Simulation summary

ωB97X-D3(BJ) gives the gas-phase reaction Ru(C6H6) + Si(OH)(NH2)3 → RuH(OSi(NH2)3)(C6H6) (second reactant: a molecular model of a silanol on nitride; surface modeled: silicon nitride) (remark: the new group bends back onto the metal, which a surface may not allow) a product Mayer bond order for the broken hydrogen–oxygen bond of 0.00 and a Mayer bond index for the Ru-O bond formed in the product of 0.53.